Computed values

Si<sub>5</sub>As<sub>6</sub>H<sub>2</sub> (I-43m, cubic) | DFT-r2SCAN | energy above competing phases: 40 meV/atom
Pd<sub>3</sub>SeS<sub>2</sub>(102) (P4<sub>2</sub>/mmc, tetragonal) | r²SCAN+rVV10 | surface energy: 0.93 J/m2
Al<sub>2</sub>Si<sub>13</sub>P<sub>2</sub>S<sub>2</sub> (P-4m2, tetragonal) | HSE06+D3 | net magnetic moment: 0.00 μB/atom
BeCo<sub>2</sub>O<sub>4</sub> (Fd-3m, cubic), temperature: 300 | Boltzmann equation in PET-MAD, on a structure that the potential relaxed and DFT didn't | mean lattice thermal conductivity at 300 K by the Boltzmann equation in a learned potential: 68.76 W/(m K) | lattice thermal conductivity in its best direction at 300 K by the Boltzmann equation in a learned potential: 68.76 W/(m K) | lattice thermal conductivity in its worst direction at 300 K by the Boltzmann equation in a learned potential: 68.76 W/(m K) | ratio of the best direction's lattice thermal conductivity to the worst's at 300 K by the Boltzmann equation in a learned potential: 1.00 | mean lattice thermal conductivity with one isotope of each element at 300 K by the Boltzmann equation in a learned potential: 68.89 W/(m K) | mean width of the phonons, as a share of their frequency, at 300 K by the Boltzmann equation in a learned potential: 0.23 %